DFT results

## cubic diamond (carbon), bromine at a substitutional site
DD-RSH-CAM results
emission linewidth at 300 K for hole capture by the 0 charge state: 0.53 eV

## the reaction Si(CH3)(OC(CF3)(CHC(CF3)(O)))* → SiOC(CF3)(CHC(CF3)(O))* + CH3* on Ir(111)
harmonic transition-state theory on RPBE//rev-vdW-DF2 results
decadic logarithm of the forward rate coefficient in s⁻¹ at 200 °C: 0.9
decadic logarithm of the forward rate coefficient in s⁻¹ at 300 °C: 3.1
decadic logarithm of the forward rate coefficient in s⁻¹ at 400 °C: 4.6
log10 of the backward rate constant in site⁻¹ s⁻¹ at 300 °C and unit coverages: 8.5

## one Na atom on a perfect, vacancy-free 1T-ZrS₂ ML sheet (freestanding)
rev-vdW-DF2 on r2SCAN+rVV10 geometries results
remark: the same calculation in r2SCAN+rVV10 missed its lab check
Eb at the lowest-energy site, relative to the free atom (positive = bound): 2.45 eV

## reactant complex for gas-phase oxidative addition of N₂H₄ to Pt(CH₃)₂ to give Pt(CH₃)₂(NH₂)₂, singlet
ωB97X-D3(BJ) results
length of the N-N bond cleaved in the reaction: 1.43 Å
bond order (Mayer) of the cleaving N–N bond: 1.05
Pt-N distance, shorter of the reaction's new bonds: 2.20 Å
MBO of the shorter Pt–N bond formed by the reaction: 0.36
Pt–N bond length (longer bond formed by the reaction): 3.06 Å
Mayer BO of the longer Pt-N bond created by the reaction: 0.00

## AsCl3 adsorbed on α-cristobalite SiO2(101) with 4.9 single silanols per nm², coverage 0.61 per nm², intact
ωB97M-V//r2SCAN+rVV10 results
remark: the same calculation in r2SCAN+rVV10 missed its lab check
E_ads (negative for stable adsorption): -0.58 eV

## reaction Ru(Me-amd)2* → Ru(CH3NC(CH2)NCH3)(Me-amd)* + H* on Ru(10-11), Me-amd: N,N'-dimethylacetamidinate
rev-vdW-DF2 results
remark: this method missed its lab check
reaction barrier measured from the adsorbed reactant: 0.23 eV

## clean In₂O₃(111), bixbyite (D5_3) structure, reaction In(CF3COO)2* + CF3COOH(g) → In(CF3COO)3* + H* (on O) at a top In atom (originally bonded to 5 O), 1.78 nm² cell
HSE06-D3(BJ)//r2SCAN+rVV10 results
remark: not checked against measurements; a state may be metastable
reaction energy of the ligand's uptake: -1.71 eV

## antifluorite Rh₂As
RPBE + Boltzmann transport results
remark: the same calculation in r2SCAN missed its lab check
phonon-limited electrical resistivity at 295 K: 5.02 micro-ohm cm
phonon-limited electrical resistivity at 373 K: 6.45 micro-ohm cm
phonon-limited electrical resistivity at 673 K: 11.9 micro-ohm cm